Simulation summary

| Crystal | Space group | Functional | Excess enthalpy over a mechanical mixture of Amm2 Hg₄SSeTe₂ and Amm2 Cd₄SSeTe₂ [meV per atom] |
|---|---|---|---|
| CdHg₃SSeTe₂ | Amm2 | HSE06 hybrid DFT | -3.532 |